First-principles data

compound	case	functional	remark	result
interstitial H near the interface of Al2O3 on cation-terminated In0.5Ga0.5As(001)	4.4 Å into the amorphous Al2O3 from interface 1, the upper cation-terminated (001) face of In0.5Ga0.5As against Al2O3, bonded to 1 O at charge +1, bonded to 1 Al at charge -1	HISS	one site in one model; one charge is only metastable; the same calculation in HSE06 missed its lab check	(0/-1) charge transition level above the VBM of In$_{0.5}$Ga$_{0.5}$As -0.56 eV
phosphorus vacancy near the heterointerface of pseudomorphic In$_{0.5}$Ga$_{0.5}$As grown on InP(001)	distance from interface 1 into InP = 2.3 Å, 4 bonds to In	TASK	one site in one model; the same calculation in HSE06 missed its lab check	(+1/-1) charge transition level above the VBM of In$_{0.5}$Ga$_{0.5}$As 0.46 eV
As vacancy near the pseudomorphic In$_{0.5}$Al$_{0.5}$As/In$_{0.5}$Ga$_{0.5}$As(001) interface	distance into In$_{0.5}$Al$_{0.5}$As from interface 1: 5.1 Å, first coordination shell of 2 Al and 2 In	DFT (r2SCAN)	one site in one model; one charge is only metastable; the defect moves or rebonds away from this site; not converged with the cell's size; the same calculation in HSE06 missed its lab check	(-1/-3) charge transition level above the VBM of In$_{0.5}$Ga$_{0.5}$As 0.96 eV